First-principles data

At the HSE06 on r2SCAN geometries level, an In atom (bonded to 5 O at 2.08 to 2.16 Å) in amorphous mixed oxide of indium, gallium and zinc in the atomic proportions 3:1:1 (defect-free, melt-quenched sample 8) (remark: such values missed their lab check, which had only other elements; a learned potential made the glass) shows a quadrupole coupling constant C_Q of ¹¹⁵In of 219 MHz. According to RPBE-D3//r2SCAN+rVV10, MoOCl₄/Ge(100)-p(2×2), clean surface with buckled dimers (adsorbed as the whole molecule, 0.78 per square nanometre) (remark: the same calculation in r2SCAN+rVV10 missed its lab check; at best metastable, as a reacted form is lower in r2SCAN+rVV10) has a ΔE_ads (negative means binding) of -2.08 eV. According to r2SCAN on HSE06 geometries, Si on the N site next to Al on the Si site (Si_N–Al_Si) in β-Si₃N₄ (charge +1, spin 1/2, on the N site with 3 Si at a mean 1.73 Å, about C1 symmetry, nucleus: N with 2 Si at 1.68 to 1.71 Å and 1 Al at 1.79 Å, 2.67 Å from the atom with the most spin) (remark: this charge is never the stable one; in a test radical the isotropic part was over 25% off the all-electron value) has a ¹⁴N isotropic hyperfine coupling constant of 29.2 MHz and a ¹⁴N dipolar HFCC A_dip (A∥ = A_iso + 2A_dip) of 5.34 MHz. According to DD-PBE0 on HSE06 geometries, Mn in an interstitial position next to a substitutional Au atom (Mnᵢ–Au_Si) in diamond cubic Si (Fd-3m, no. 227) (charge 0, spin 2, about Cs symmetry, nucleus: Au with 4 Si at 2.33 to 2.47 Å and 1 Mn at 2.54 Å, part of the defect, 2.54 Å from the atom with the most spin) (remark: sensitive to the k-mesh) has an atomic spin population (Voronoi partitioning) of -0.071 electrons. According to HSE06 on r2SCAN geometries, an In atom (bonded to 6 O; 2.71 Å from the defect) at interstitial H (charge +1; as a hydroxyl; nearest metals In at 2.6 Å, In at 2.7 Å, In at 2.7 Å, In at 2.8 Å and In at 2.9 Å) in amorphous ternary oxide containing indium and zinc in a mole ratio of 1 to 1 (remark: such values missed their lab check, which had only other elements; a learned potential made the glass; the sign means little, as η is near 1) has a quadrupole coupling constant C_Q of ¹¹⁵In of -232 MHz. At the LAK with a full core hole on r2SCAN geometries level, an O atom (neighbours Ga at 1.84 Å (which has 4 O), Ga at 1.86 Å (4 O), Ga at 1.94 Å (3 O); 3.18 Å from the defect) at an O vacancy (charge 0; the missing O was bonded to 2 Ga and 1 Zn; nearest metals Zn at 1.6 Å, Ga at 1.6 Å, Ga at 2.7 Å, Zn at 3.7 Å and Ga at 3.7 Å) in amorphous ternary oxide containing gallium and zinc in a mole ratio of 1 to 1 (spectral broadening 1 eV, measured ZnO peak used as the energy calibration standard) (remark: not checked against measurements; a learned potential made the glass) shows a σ_peak (O K-edge absorption, 1st of 3 peaks) of 1.00 Mb, an O K-edge absorption cross section at the 2nd of 3 peaks of 1.03 Mb and an oxygen K-edge X-ray absorption cross section at peak 3 of 3 of 0.42 Mb. According to r2SCAN ΔSCF on HSE06 geometries, a C atom (bonded to 1 C at 1.58 Å and 3 Si at 1.91 to 1.93 Å; bonded to the added C; 2.1 Å into the 4H-SiC from the interface) at C on Si's site (charge 0; 0.9 Å into the 4H-SiC from the interface) in a stack of nitrided SiO2 on 4H-SiC(11-20) (remark: atoms' shifts narrowly missed their lab check; one small model of the interface) has a C 1s core-level shift (CLS) referenced to the same atom in the defect-free cell of 0.60 eV. According to r2SCAN+rVV10 on rev-vdW-DF2 geometries, an ordered monolayer of the sulfonic acid C6H6O3S (R-SO3H → RSO3* + ½ H2, R = phenyl) on bare Ni(111) substrate (3.21 × 10¹⁴ molecules/cm², 1 per cell) (remark: not checked against measurements; uncertain by about 0.2 μB) has a coating-induced spin moment change of the ferromagnetic slab of 0.2 μB per molecule. According to rev-vdW-DF2, an ordered monolayer of the aminosilane C22H49NSi (O-H* + R-SiMe2(NMe2) → O-SiMe2R* + HNMe2, R = octadecyl) on hydroxyl-covered m-ZrO₂(-111) bearing 4.5 bridging OH/nm² (2.25 × 10¹⁴ molecules/cm², 1 per cell) (remark: not checked against measurements; includes a rearrangement of the surface) has a reaction energy per molecule relative to the uncoated surface and gas-phase molecules (negative = favorable) of -2.31 eV and a monolayer formation energy per unit area from the uncoated surface and the gas (negative if favourable) of -5.2 eV/nm². At the r2SCAN+rVV10 level, P in an interstitial position (Pᵢ) in zinc blende CdTe (F-43m, no. 216) shows a nearest-neighbour P–Cd distance, charge state +1 of 2.47 Å, a nearest-neighbour P–Te distance, charge state 0 of 2.47 Å and a nearest-neighbour P–Cd distance, charge state -1 of 2.46 Å. At the r²SCAN level, MgZnO₂(Pmc21):In_Mg 6.25%, 1.3×10²¹ cm⁻³ (ordered alloy supercell, periodic charge-neutral doping, pristine r2SCAN lattice constants, SOC not included) (remark: not checked against measurements) shows a free-electron density normalized to the dopant density (n/N_dop) of 1. At the harmonic transition-state theory on rev-vdW-DF2 level, the reaction MoCp(CO)2(NO)* → MoCp(CO)2* + NO* on Mo(110) precovered with 6.8 O per nm² (A = 1.75 nm²) (remark: this method missed its lab check on clean surfaces' barriers; an adsorbed state may be short-lived; only an estimate, as no saddle converged; may be too fast, as any rise to the separated fragments isn't counted) shows a log10 of the rate constant of the forward reaction in s⁻¹ at 200 °C of 2.4, a log10 of the rate constant of the forward reaction in s⁻¹ at 300 °C of 4.3 and a log10 of the rate constant of the forward reaction in s⁻¹ at 400 °C of 5.6. According to r2SCAN-D4//ωB97X-D3(BJ), the gas-phase ion-pair formation e⁻ + BMe2(CH2Ph) → BMe2⁺ + CH2Ph⁻ + e⁻ (remark: not checked against measurements) has a thermochemical threshold at 0 K of 8.84 eV. According to LC-ωPBE-D3(BJ)/SMD//B3LYP-D4, aqueous-phase ring-opening Si–O cleavage by H₃PO₄ at the SiF₂-O linkage of SiF₂O(SiH₂O) (a cluster model of strained SiO₂) (explicit solvation by 3 further H2O, 1 mol dm⁻³ etchant, by an associative mechanism) (remark: this method missed its lab check; no saddle was found, so a constrained structure stands in for it) has a first transition-state free energy referenced to the reactants at infinite separation (silicon–oxygen bond formation, 25 °C) of 35.4 kJ/mol. At the r²SCAN level, an O-site vacancy next to Sn on the Ga site (V_O–Sn_Ga) in monoclinic Ga₂O₃ (mean bond lengths 1.84 Å to the 4 O neighbours of the Ga site and 1.91 Å to the 3 Ga neighbours of the O site, net magnetization 1 μB at charge +2 and 0 μB at charge +1, metastable configuration of charge +2) (remark: one charge is never the lowest (negative U); the pair isn't bound at some charges; such energies were too low in their lab check) shows a vertical transition energy for radiative electron capture, initial charge state +2 of 1.76 eV. According to HSE, vanadium on the Si site next to Be on the Si site in 4H-SiC (P6₃mc, no. 186) (4H polytype, charge -2, spin 1/2, on the hexagonal site of Si and the quasi-cubic site of Si, about Cs symmetry, nucleus: V with 4 C at 1.85 to 2.09 Å, part of the defect and with the most spin) (remark: transition-metal guests' couplings missed their lab check; the orbital term is left out, and may be large) has an isotropic hyperfine constant a_iso of vanadium-51 of -88.4 MHz and a vanadium-51 axial hyperfine parameter b (with A∥ = a + 2b) of -93.6 MHz.